We ran r2SCAN+rVV10 with HSE06 band edges on P4/mmm NbRu(110) on P63/mmc MoSe2(0001) (remark: this method failed a lab check: a barrier's change between two metals on one substrate) and found that its electron barrier is 0.610 eV and its hole barrier is 0.792 eV.
We ran r2SCAN+rVV10 with HSE06 band edges on P63/mmc Mg(10-11) on P212121 BaGeO3(001) (remark: this method failed a lab check: a barrier's change between two metals on one substrate) and found that its electron barrier is 0.841 eV and its hole barrier is 4.66 eV.